DFT results

crystal  symmetry  case  theory  result
Mn3Sn  P63/mmc  no spin  DFT-PBEsol  electronic density of states near the Fermi level (within about 0.2 eV) 2.444 states/eV per atom; ΔE vs. FM start 208.3 meV per Mn atom
Zn3MgP2S  P4/mmm  -  DFT (LDA)  electronic density of states near the Fermi level (within about 0.2 eV) 0.336 states/eV per atom